Formula & Space group & Functional & Remark & Cr$_{2}$Ru–Mo$_{2}$Ru mixing energy (Fd$\bar{3}$m endmembers as reference) [meV per atom] \\
\hline
CrMo$_{3}$Ru$_{2}$ & R$\bar{3}$m & revTPSS & doubtful: it includes the strain energy of another functional's geometry & 20.73 \\